Computed values

1. ordered NbAs₀.₃₇₅P₀.₆₂₅ [Cmm2], point defect V_Nb (q = 0) (site 3 of 5), 32-atom cell: rev-vdW-DF2 DOS near E_F (about ±0.4 eV) 0.456 states/eV per atom
2. Yb8AlPt7Bi8 [P-4m2], far pair: BEEF-vdW (remark: doubtful) DOS near E_F (about ±0.4 eV) 0.486 states/eV per atom
3. IrGe₂ [Fm3̄m], point defect V_Ir (q = 0), 24-atom cell: r2SCAN meta-GGA DOS near E_F (about ±0.4 eV) 0.431 states/eV per atom
4. ordered BaSn₀.₂₅Si₀.₇₅Ge [P1]: DFT (PBEsol) DOS near E_F (about ±0.4 eV) 0.260 states/eV per atom, ΔE_mix vs. P2/c BaSiGe and P2/c BaSnGe 10.67 meV atom⁻¹
5. Sr₂Ca₂La₄In₇Sn [R3̄m], far pair: GAM DOS near E_F (about ±0.4 eV) 0.852 states/eV per atom
6. Ga₄Al₂N₅As [P3m1]: optB86b-vdW DOS near E_F (about ±0.4 eV) 0.099 states/eV per atom
7. MnFeNi₂ [P4/mmm]: DFT-LDA DOS near E_F (about ±0.4 eV) 1.172 states/eV per atom, largest local spin magnetic moment μ_spin 2.773 Bohr magnetons
8. Ag₂IrF₆ [P3̄1m]: DFT-LDA DOS near E_F (about ±0.4 eV) 0.662 states/eV per atom, spin polarization P close to the Fermi level -35.82 %, largest local spin magnetic moment μ_spin 0.605 Bohr magnetons
9. Pd6ZnIn5 [C2/m], Ag substituting for Pd (next to 7 In, 6 Pd and 1 Zn), 1 in 12: r2SCAN meta-GGA DOS near E_F (about ±0.4 eV) 0.301 states/eV per atom
10. NbGe₂ (niobium digermanide) [P3₂12], point defect W_Nb, 1 in 9: HSE06 hybrid DFT DOS near E_F (about ±0.4 eV) 0.285 states/eV per atom
11. ZrWMo₂S₈ [P3m1], point defect V_Mo (q = 0) (site 1 of 2), 36-atom cell: optB88-vdW (remark: doubtful: the cells may differ in a second way, such as a distortion that only some of them made, so their differences needn't come from the stated change) DOS near E_F (about ±0.4 eV) 0.186 states/eV per atom
12. MgPt₂Ni [P4/mmm]: r2SCAN+rVV10 DOS near E_F (about ±0.4 eV) 0.629 states/eV per atom, spin polarization P close to the Fermi level -41.99 %, largest local spin magnetic moment μ_spin 0.892 Bohr magnetons
13. NbRu₂Ni [P4/mmm], point defect Zr_Nb, 1 in 8: rev-vdW-DF2 DOS near E_F (about ±0.4 eV) 0.861 states/eV per atom
14. PdSn₆Bi₂ [P31m], point defect Pb_Bi, 1 in 6: r2SCAN meta-GGA DOS near E_F (about ±0.4 eV) 0.424 states/eV per atom
15. MnFe₃PtNi₃ [Imm2], point defect Zn_Ni (site 2 of 3), 16.7% Zn: HSE06 hybrid DFT (remark: doubtful: it relaxed to a cell whose proportions differ from the given one's by over 8%) DOS near E_F (about ±0.4 eV) 0.297 states/eV per atom, spin polarization P close to the Fermi level -27.03 %, M_tot per cell 32.09 Bohr magnetons, largest local spin magnetic moment μ_spin 4.077 Bohr magnetons
16. WPd₃Cu₂ [P4/mmm], vanadium substitutional on W, 1 in 4: HSE06 hybrid DFT DOS near E_F (about ±0.4 eV) 0.440 states/eV per atom
17. AgCuGa4 [P4/mmm], Mg substituting for Ag, 1 in 4: HSE12 DOS near E_F (about ±0.4 eV) 0.246 states/eV per atom
18. Fe₃Ge [Pm3̄m], point defect Sc_Fe, 1 in 24: HSE06 hybrid DFT DOS near E_F (about ±0.4 eV) 0.321 states/eV per atom, spin polarization P close to the Fermi level -37.67 %, M_tot per cell 65.31 Bohr magnetons, largest local spin magnetic moment μ_spin 3.119 Bohr magnetons
19. Ba₃Ag₈Ga₃ [P1̄]: DFT (PBEsol) DOS near E_F (about ±0.4 eV) 0.489 states/eV per atom
20. MoPt₂Ge₃ [Pmc2₁]: r2SCAN meta-GGA DOS near E_F (about ±0.4 eV) 0.238 states/eV per atom
21. TaW₃Se₆Te₂ [Pmm2]: optB88-vdW DOS near E_F (about ±0.4 eV) 0.265 states/eV per atom
22. r-TiAl₂, point defect Mg_Ti, 5% Mg: r2SCAN meta-GGA DOS near E_F (about ±0.4 eV) 0.415 states/eV per atom
23. Ca₈Sb₅Te [I4̄]: TM DOS near E_F (about ±0.4 eV) 0.486 states/eV per atom
24. KCu₄S₃ [P4/mmm], point defect Sᵢ (q = 0), 32-atom cell: r2SCAN+D3(BJ) DOS near E_F (about ±0.4 eV) 0.430 states/eV per atom